Within DFT-PBEsol, ZrRuBi (P-62m) (at 8 GPa) is found to have a mean atomic volume of 19 Å³/atom.

Ag2CdGeSe4 (I-42m) was studied in DFT-PBE, where its mean atomic volume equals 27 Å³/atom.